Simulation summary

Crystal  Symmetry  System  Theory  Remark  Result
L12 GeMn₃  -  dilute Ag dopant  r2SCAN  it replaces Mn  solution energy referenced to the solute chemical potential at saturation 0.84 eV; misfit volume ΔV 10.2 Å³ per solute atom
Nb₂PdS₆  No. 12  dilute Cu dopant  r2SCAN+rVV10  it replaces Pd  solution energy referenced to the solute chemical potential at saturation 0.66 eV; misfit volume ΔV -1.5 Å³ per solute atom; impurity magnetic moment 0.1 μB
chalcopyrite copper indium selenide  No. 122  dilute W dopant  r2SCAN  it replaces In  solution energy referenced to the solute chemical potential at saturation 2.89 eV; misfit volume ΔV -7.2 Å³ per solute atom; impurity magnetic moment 0.7 μB
cobalt distannide (CoSn₂)  No. 140  dilute Zr dopant  r2SCAN  it replaces Sn  solution energy referenced to the solute chemical potential at saturation 0.38 eV; misfit volume ΔV -0.4 Å³ per solute atom
Ge₃Sn  No. 115  dilute Pd dopant  r2SCAN  it replaces Ge  solution energy referenced to the solute chemical potential at saturation 1.31 eV; misfit volume ΔV -6.0 Å³ per solute atom
Hf5TaC6  C2/m  dilute Sn solute  r2SCAN  it replaces Ta  solution energy referenced to the solute chemical potential at saturation 3.95 eV; misfit volume ΔV 4.9 Å³ per solute atom
B₃V₂  No. 63  dilute nitrogen at the boron position  r2SCAN  -  solution energy referenced to the solute chemical potential at saturation 3.62 eV; misfit volume ΔV 2.0 Å³ per solute atom
tetragonal pentatungsten trisilicide  -  dilute Ag dopant  r2SCAN  it replaces W  solution energy referenced to the solute chemical potential at saturation 1.99 eV; misfit volume ΔV 2.8 Å³ per solute atom
N₈Ti₇V  No. 225  dilute Te dopant  r2SCAN  it replaces Ti  solution energy referenced to the solute chemical potential at saturation 7.12 eV; misfit volume ΔV 9.6 Å³ per solute atom
TaW  No. 227  dilute Mn dopant  r2SCAN  it replaces Ta  solution energy referenced to the solute chemical potential at saturation 0.72 eV; misfit volume ΔV -6.6 Å³ per solute atom
stannite-type Cu₂GeTe₄Zn  -  dilute boron at the germanium position  r2SCAN+rVV10  -  solution energy referenced to the solute chemical potential at saturation 0.91 eV; misfit volume ΔV -26.2 Å³ per solute atom
η-Fe₃NW₃  -  dilute Si dopant  r2SCAN  it replaces Fe  solution energy referenced to the solute chemical potential at saturation 0.39 eV; misfit volume ΔV -0.9 Å³ per solute atom
RuO2  P42/mnm  dilute As solute  r2SCAN  it replaces Ru  solution energy referenced to the solute chemical potential at saturation -0.11 eV; misfit volume ΔV -2.9 Å³ per solute atom
Au₃CaGa  No. 205  dilute Al dopant  r2SCAN  it replaces Ga  solution energy referenced to the solute chemical potential at saturation 0.03 eV; misfit volume ΔV -1.4 Å³ per solute atom
cubic antiperovskite manganese copper nitride  -  dilute Ni dopant  r2SCAN  it replaces Cu  solution energy referenced to the solute chemical potential at saturation 0.21 eV; misfit volume ΔV -2.2 Å³ per solute atom; impurity magnetic moment 0.8 μB
rocksalt hafnium mononitride  No. 225  dilute Co dopant  r2SCAN  it replaces Hf  solution energy referenced to the solute chemical potential at saturation 1.95 eV; misfit volume ΔV -2.4 Å³ per solute atom; impurity magnetic moment 2.0 μB
Al₇Co₂Mn₂  No. 12  dilute Sn dopant  r2SCAN  it replaces Al  solution energy referenced to the solute chemical potential at saturation 0.82 eV; misfit volume ΔV 6.9 Å³ per solute atom
Pd₈Te  No. 139  dilute Mn dopant  r2SCAN  it replaces Te  solution energy referenced to the solute chemical potential at saturation -0.11 eV; misfit volume ΔV -6.0 Å³ per solute atom; impurity magnetic moment 4.3 μB
C₂MoY  No. 62  dilute Se dopant  r2SCAN  it replaces C  solution energy referenced to the solute chemical potential at saturation 3.33 eV; misfit volume ΔV 14.1 Å³ per solute atom
HfMn6Ge6  P6/mmm  dilute Ta solute  r2SCAN  it replaces Hf  solution energy referenced to the solute chemical potential at saturation 0.57 eV; misfit volume ΔV -2.1 Å³ per solute atom
Ni₂SiY  No. 62  dilute Sb dopant  r2SCAN  it replaces Si  solution energy referenced to the solute chemical potential at saturation 1.40 eV; misfit volume ΔV 10.9 Å³ per solute atom
orthorhombic tungsten semicarbide  -  dilute Ir dopant  r2SCAN  it replaces W  solution energy referenced to the solute chemical potential at saturation 1.88 eV; misfit volume ΔV -0.3 Å³ per solute atom
YPd5Al2  I4/mmm  dilute Sn solute  r2SCAN  it replaces Y  solution energy referenced to the solute chemical potential at saturation 0.27 eV; misfit volume ΔV -4.4 Å³ per solute atom
Ge₃La₂Zn₆  No. 189  dilute In dopant  r2SCAN  it replaces Ge  solution energy referenced to the solute chemical potential at saturation 0.47 eV; misfit volume ΔV 10.4 Å³ per solute atom